{"formula": "ScFeRhIr", "sg": "F-43m", "xc": "r²SCAN", "mean Sc Bader volume [Å³]": 9.1, "mean Fe Bader volume [Å³]": 11.1, "mean Rh Bader volume [Å³]": 18.2, "mean Ir Bader volume [Å³]": 21.5}
{"formula": "ZnNi₈Co₂", "sg": "C2/m", "xc": "r²SCAN", "mean Co Bader volume [Å³]": 10.4, "mean Ni Bader volume [Å³]": 10.9, "mean Zn Bader volume [Å³]": 10.5}
{"formula": "Cu7Au3Al4", "sg": "C2/m", "xc": "r²SCAN", "mean Cu Bader volume [Å³]": 13.7, "mean Au Bader volume [Å³]": 22.3, "mean Al Bader volume [Å³]": 7.6}
{"formula": "SnFe₆V₅", "sg": "Immm", "xc": "r²SCAN", "mean V Bader volume [Å³]": 10.7, "mean Fe Bader volume [Å³]": 14.3, "mean Sn Bader volume [Å³]": 18.9}
{"formula": "Ca₄GeP", "sg": "P4/mmm", "xc": "r²SCAN", "mean Ca Bader volume [Å³]": 16.6, "mean Ge Bader volume [Å³]": 56.6, "mean P Bader volume [Å³]": 47.5}
{"formula": "CuPdMg₆", "sg": "I4/mmm", "xc": "r²SCAN", "mean Mg Bader volume [Å³]": 13.4, "mean Pd Bader volume [Å³]": 40.2, "mean Cu Bader volume [Å³]": 29.6}
{"formula": "Fe₄GdB", "sg": "P6/mmm", "xc": "r²SCAN", "mean Gd Bader volume [Å³]": 16.3, "mean Fe Bader volume [Å³]": 13.3, "mean B Bader volume [Å³]": 9.8}
{"formula": "Hf2WMn3", "sg": "R-3m", "xc": "r²SCAN", "mean Hf Bader volume [Å³]": 14.4, "mean W Bader volume [Å³]": 20.3, "mean Mn Bader volume [Å³]": 14.6}
{"formula": "Sn₃La₁₀P₃", "sg": "P-62m", "xc": "r²SCAN", "mean La Bader volume [Å³]": 27.1, "mean Sn Bader volume [Å³]": 39.6, "mean P Bader volume [Å³]": 32.3}
{"formula": "BiCdSb", "sg": "P3m1", "xc": "r2SCAN+rVV10", "mean Cd Bader volume [Å³]": 23.9, "mean Bi Bader volume [Å³]": 31.9, "mean Sb Bader volume [Å³]": 31.5}
{"formula": "Mn₄LaP₁₂", "sg": "Im-3", "xc": "r²SCAN", "mean La Bader volume [Å³]": 18.6, "mean Mn Bader volume [Å³]": 10.1, "mean P Bader volume [Å³]": 16.2}
{"formula": "Hf₃Y", "sg": "P6₃/mmc", "xc": "r²SCAN", "mean Y Bader volume [Å³]": 17.4, "mean Hf Bader volume [Å³]": 26.8}
{"formula": "Zn₉AuPd₂", "sg": "P4/mmm", "xc": "r²SCAN", "mean Pd Bader volume [Å³]": 17.6, "mean Au Bader volume [Å³]": 20.6, "mean Zn Bader volume [Å³]": 12.7}
{"formula": "Heusler GaNbNi₂", "sg": "Fm-3m", "xc": "r²SCAN", "mean Ni Bader volume [Å³]": 12.9, "mean Nb Bader volume [Å³]": 13.2, "mean Ga Bader volume [Å³]": 13.3}
{"formula": "Pd₄MoV", "sg": "P4/mmm", "xc": "r²SCAN", "mean V Bader volume [Å³]": 10.3, "mean Mo Bader volume [Å³]": 13.7, "mean Pd Bader volume [Å³]": 16.1}
{"formula": "AlRuMg₂", "sg": "P4mm", "xc": "r²SCAN", "mean Mg Bader volume [Å³]": 9.1, "mean Ru Bader volume [Å³]": 32.9, "mean Al Bader volume [Å³]": 17.4}
{"formula": "BaCd2AsP", "sg": "P3m1", "xc": "r2SCAN+rVV10", "mean Ba Bader volume [Å³]": 26.9, "mean Cd Bader volume [Å³]": 21.8, "mean As Bader volume [Å³]": 31.2, "mean P Bader volume [Å³]": 29.6}
{"formula": "Pu₃AgK₄Se₈", "sg": "R-3m", "xc": "r2SCAN+rVV10", "mean K Bader volume [Å³]": 21.3, "mean Ag Bader volume [Å³]": 20.5, "mean Pu Bader volume [Å³]": 20.7, "mean Se Bader volume [Å³]": 36.6}
{"formula": "WCo5Al4", "sg": "P4/mmm", "xc": "r²SCAN", "mean W Bader volume [Å³]": 14.8, "mean Co Bader volume [Å³]": 16.6, "mean Al Bader volume [Å³]": 5.0}
{"formula": "Cm₂Rh₃Cu", "sg": "R-3m", "xc": "r²SCAN", "mean Bader volume per curium atom [Å³]": 18.7, "mean Rh Bader volume [Å³]": 18.2, "mean Cu Bader volume [Å³]": 13.1}
{"formula": "CrNaP₂S₆", "sg": "P2₁/c", "xc": "r²SCAN", "mean Na Bader volume [Å³]": 10.5, "mean Cr Bader volume [Å³]": 9.9, "mean P Bader volume [Å³]": 10.9, "mean S Bader volume [Å³]": 30.6}
{"formula": "ordered Hf₀.₅Zr₁.₅N", "sg": "P-3m1", "xc": "r²SCAN", "mean Hf Bader volume [Å³]": 21.2, "mean Zr Bader volume [Å³]": 16.8, "mean N Bader volume [Å³]": 12.4}
{"formula": "AgPd₄La₂P₃", "sg": "P-4m2", "xc": "r²SCAN", "mean La Bader volume [Å³]": 20.9, "mean Pd Bader volume [Å³]": 18.0, "mean Ag Bader volume [Å³]": 17.5, "mean P Bader volume [Å³]": 18.2}
{"formula": "LiSiSe₂", "sg": "P-1", "xc": "r²SCAN", "mean Li Bader volume [Å³]": 4.1, "mean Si Bader volume [Å³]": 10.8, "mean Se Bader volume [Å³]": 37.9}
{"formula": "ScPt2", "sg": "I41/amd", "xc": "r²SCAN", "mean Sc Bader volume [Å³]": 9.6, "mean Pt Bader volume [Å³]": 19.7}
{"formula": "GaRh₄Ge₃", "sg": "R3", "xc": "r²SCAN", "mean Rh Bader volume [Å³]": 15.8, "mean Ga Bader volume [Å³]": 11.6, "mean Ge Bader volume [Å³]": 13.1}
{"formula": "FeCaSiO₅", "sg": "C2/c", "xc": "r2SCAN+U", "mean Ca Bader volume [Å³]": 11.5, "mean Fe Bader volume [Å³]": 6.8, "mean Si Bader volume [Å³]": 2.8, "mean O Bader volume [Å³]": 13.5}
{"formula": "OsBr₂Cl₈", "sg": "C2/m", "xc": "r2SCAN+rVV10", "mean Os Bader volume [Å³]": 12.8, "mean Br Bader volume [Å³]": 30.8, "mean Cl Bader volume [Å³]": 27.1}
{"formula": "Zn₅MgSc₆", "sg": "Immm", "xc": "r²SCAN", "mean Sc Bader volume [Å³]": 13.0, "mean Mg Bader volume [Å³]": 10.0, "mean Zn Bader volume [Å³]": 28.3}
{"formula": "Sn₂Ni₄MgY", "sg": "R-3m", "xc": "r²SCAN", "mean Y Bader volume [Å³]": 15.1, "mean Mg Bader volume [Å³]": 5.2, "mean Ni Bader volume [Å³]": 16.6, "mean Sn Bader volume [Å³]": 20.8}
{"formula": "Ir₃Si₇", "sg": "Im-3m", "xc": "r²SCAN", "mean Ir Bader volume [Å³]": 21.8, "mean Si Bader volume [Å³]": 11.7}
{"formula": "ZrSe2", "sg": "P-6m2", "xc": "r2SCAN+rVV10", "mean Zr Bader volume [Å³]": 13.6, "mean Se Bader volume [Å³]": 32.0}